Simulation summary

crystal; symmetry; system; theory; result
Li₂WF₆; P4₂/mnm; -; r2SCAN+U; average spin moment per W atom including induced moments 2 μ_B
Pd₇ZnSb₂; I4/mmm; -; r2SCAN meta-GGA; "L* value 82; CIELAB red-green coordinate a* 0.00; yellowness (b*) 3; colour coordinate C* (CIELAB) 3"
uranium disilicide; I4₁/amd; -; r2SCAN meta-GGA; "Fermi-level DOS projected onto U 6d orbitals (per eV per U atom) 0.34; Fermi-level DOS projected onto U 5f orbitals (per eV per U atom) 1.17; Fermi-level DOS projected onto Si 3p orbitals (per eV per Si atom) 0.16"
SrPd2InGa; P4/nmm; -; r2SCAN meta-GGA; "average net Bader charge per Sr atom 1.43 e; average net Bader charge per Pd atom -0.91 e; average net Bader charge per In atom 0.20 e; average net Bader charge per Ga atom 0.21 e"
ZrS₄Cl₆; P-1; -; r2SCAN+rVV10; V/N 25.6 Å3/atom
ScMg₂Ni₉; R-3m; -; r2SCAN meta-GGA; Sc atomic magnetic moment μ(Sc) -0.09 μ_B
Ra₂LuRuO₆; Fm-3m; 99Ru Mössbauer spectroscopy; r2SCAN meta-GGA; "chemical isomer shift of Ru relative to ruthenium metal 0.01 mm/s; quadrupole coupling eQV_zz at the Ru site 0.00 mm/s; electric field gradient (EFG) Vzz at ruthenium nuclei 0.03 ×10²¹ V/m²; (Vxx − Vyy)/Vzz at the Ru site 0.00"
Ca₂V₃O₈; C2/m; -; r2SCAN+U; "C11 202 GPa; C12 71.7 GPa; C13 86.0 GPa; C22 205 GPa; C23 122 GPa; C33 231 GPa"